According to DFT (r2SCAN), amorphous Al₂O₃ with a largely disordered Zr₃Rh metal gate, with 7 interfacial O atoms per nm² (remark: a learned potential made the glass; this method failed its lab check) has an effective work function of the metal on the dielectric of 3.954 eV. At the DFT (r2SCAN) level, amorphous HfO₂ with a crystalline HfTa metal gate, with 2 interfacial O atoms per nm² (remark: a learned potential made the glass; this method failed its lab check) shows an effective work function of the metal on the dielectric of 3.666 eV. At the DFT (r2SCAN) level, amorphous HfO₂ with a largely disordered AlZr metal gate, with 7 interfacial O atoms per nm² (remark: a learned potential made the glass; this method failed its lab check) shows an effective work function of the metal on the dielectric of 3.464 eV. According to DFT (r2SCAN), amorphous ZrO₂ with a crystalline NbPd metal gate, with 7 interfacial O atoms per nm² (remark: a learned potential made the glass; this method failed its lab check) has an effective work function of the metal on the dielectric of 3.988 eV. At the DFT (r2SCAN) level, amorphous Al₂O₃ with a largely disordered Ag₃Ru metal gate, with 7 interfacial O atoms per nm² (remark: a learned potential made the glass; this method failed its lab check) shows an effective work function of the metal on the dielectric of 6.162 eV. According to DFT (r2SCAN), amorphous ZrO₂ with a Ti₃Pt metal gate (remark: a learned potential made the glass; this method failed a lab check: effective work function on HfO₂) has an effective work function of the metal on the dielectric of 3.805 eV. At the DFT (r2SCAN) level, amorphous SiO₂ with a Mo₃Be metal gate (remark: a learned potential made the glass) shows an effective work function of the metal on the dielectric of 4.091 eV and a work function of the separated electrode of 4.008 eV. At the DFT (r2SCAN) level, crystalline HfWN2 on amorphous HfSiO4 (remark: a learned potential made the glass; this method failed its lab check) shows an effective work function of the metal on the dielectric of 4.673 eV.